Computed values

ferroelectric LiNbO3 (R3c), Pb on Li's site
functional: r2SCAN
lead Bader net charge at a total defect charge of +3: 2.18 e
lead Bader net charge at a total defect charge of +1: 1.42 e